slab model of the tetragonal HfO<sub>2</sub> (001) surface (P42/nmc, free-standing, 7 cation layers), indexed on a 3.6 × 3.6 × 5.2 Å cell, bare / r2SCAN+rVV10 (remark: not checked against measurements) / mean cation Bader charge in cation layer 1 (counted from the surface, mean of both faces): 2.58 e / mean cation Bader charge in cation layer 2 (counted from the surface, mean of both faces): 2.65 e / mean cation Bader charge in cation layer 3 (counted from the surface, mean of both faces): 2.66 e / mean cation Bader charge in cation layer 4 (counted from the surface, mean of both faces): 2.66 e
slab model of the tetragonal Hf<sub>0.5</sub>Zr<sub>0.5</sub>O<sub>2</sub> (101) surface (P42/nmc, free-standing, 6 cation layers), indexed on a 3.6 × 3.6 × 5.2 Å cell, Hf and Zr in alternate planes, with 2 H2O taken up on each face per 45 Å² cell / r2SCAN+rVV10 (remark: not checked against measurements; sensitive to the arrangement of H) / mean cation Bader charge in cation layer 1 (counted from the face with the higher vacuum level): 2.67 e / mean cation Bader charge in cation layer 2 (counted from the face with the higher vacuum level): 2.68 e / mean cation Bader charge in cation layer 3 (counted from the face with the higher vacuum level): 2.68 e / mean cation Bader charge in cation layer 4 (counted from the face with the higher vacuum level): 2.68 e / mean cation Bader charge in cation layer 5 (counted from the face with the higher vacuum level): 2.68 e / mean cation Bader charge in cation layer 6 (counted from the face with the higher vacuum level): 2.67 e
unsupported 5-cation-layer ZrO<sub>2</sub> (111) slab cleaved from the monoclinic P21/c phase, with 1 H2O taken up on each face per 49 Å² cell / r2SCAN+rVV10 (remark: not checked against measurements) / mean cation Bader charge in cation layer 1 (counted from the surface, mean of both faces): 2.65 e / mean cation Bader charge in cation layer 2 (counted from the surface, mean of both faces): 2.67 e / mean cation Bader charge in cation layer 3 (counted from the surface, mean of both faces): 2.67 e